{"compound": "PdSi", "space_group": "Pm-3m", "method": "HSE06 hybrid DFT", "incompressibility [GPa]": 166}
{"compound": "wurtzite Si0.5Ge0.5", "method": "MACE-MPA-0 (machine-learned potential)", "incompressibility [GPa]": 77}